Calculated properties

At the r²SCAN+rVV10 level, BiCdSrK$_2$Sb [#26] shows an effective electron mass in the a direction of 0.064 m_e, an effective electron mass in the c direction of 0.093 m_e and a conduction-band effective mass along b of 0.13 m_e.

At the r2SCAN meta-GGA level, HfZr2Fe4As4 [Pm] shows a total magnetic moment per atom of 0.00 μB per atom.

At the r2SCAN meta-GGA level, Cu$_3$PdLa$_2$Sb$_4$ [#115] shows an ε$_1$ at 633 nm of 0.54 and an imaginary permittivity ε″ at 633 nm of 21.

At the HSE06 hybrid DFT level, ScCuCaTe$_3$ [#63] shows a calculated band gap of 0.86 eV.

According to r²SCAN+U shifted to the HSE06 gap, MgFeAl$_6$Si$_2$O$_{18}$B$_2$ [#26] has a refractive index in the long-wavelength limit of 1.61, an electronic dielectric constant of 2.60, a 589 nm refractive index of 1.63, a Δn (long-wavelength limit) of 0.024, a Δn(589 nm) of 0.025 and a ν$_d$ of 70.

According to r2SCAN meta-GGA, GaCo$_4$Sb$_{12}$ [#204] has a K$_0$ of 91 GPa.

At the r²SCAN+rVV10 level, Cu$_2$UBa$_2$As$_4$ [#12] shows an unsigned quadrupole coupling constant (QCC) of Cu of 11.7 MHz and a Cu NQR frequency ν$_{NQR}$ (highest line) of 5.90 MHz.

According to r2SCAN meta-GGA, Ti$_2$ZrGe [#63] has a density of states at the Fermi level of 0.69 per eV per atom.